electron-impact dissociative attachment of MnOF2 gas forming MnF2 and O⁻
functional: B2GP-PLYP-D3(BJ)//ωB97X-D3(BJ)
remark: not checked against measurements; the double hybrid and the other functionals disagree; spin-contaminated
thermochemical threshold Eth(0 K): 0.30 eV